Simulation summary

formula; case; theory; remark; result
neutral complex [In(C₄H₄O₆)(OH)(H₂O)₄] in water; "octahedral, singlet, ligand bound by 1 carboxyl O, protonated at alcohol O ×2; ligand, in any protonation state: L-tartrate"; B3LYP-D4/C-PCM with 12 explicit outer waters; -; "mean In–O_carboxyl distance 2.191 Å; mean indium–oxygen distance for coordinated OH⁻ 2.087 Å; d_avg(In–OH₂) 2.230 Å; number of hydrogen bonds accepted from the solute by outer-shell water molecules 6; number of hydrogen bonds donated to the solute by outer-shell water molecules 7"
bare Ge(100) slab with p(2×2) dimer buckling; adsorbed product of the step WF5* → WF4* + F* (earlier: WF6 dissociates at its bond to F), areal coverage of 0.78 per square nanometer; r²SCAN on r²SCAN+rVV10 geometries; the product may have lower forms; adsorbate-induced vacuum level shift relative to the adsorbate-free surface 0.94 eV
GaP(110), otherwise clean; reaction Cl* + H* → HCl(g) (recombinative desorption) at two bonded surface atoms (Ga-Cl and P-H), 1.25 nm² supercell; HSE06-D3(BJ)//r²SCAN+rVV10; its k-points omit Γ, so the gap may be too wide; slab LUMO energy relative to vacuum after the reaction step (any gaseous product removed) -3.69 eV
amorphous Ga-Zn-O with Ga:Zn = 1:5; "O atom (neighbours Ga at 1.81 Å (which has 3 O), Zn at 1.93 Å (4 O), Zn at 1.98 Å (4 O); 2.87 Å from the defect) at an O vacancy holding one H (charge +1; as H on metal; the missing O was bonded to 1 Ga and 3 Zn; nearest metals Zn at 1.9 Å, Ga at 2.0 Å, Zn at 2.0 Å, Zn at 2.4 Å and Zn at 3.1 Å)"; r²SCAN ΔSCF; "not checked against measurements; a learned potential made the glass; without the cell's charged background, about 0.2 eV higher per unit of positive charge"; O 1s core-level binding energy shift relative to the O average in the defect-free film -0.51 eV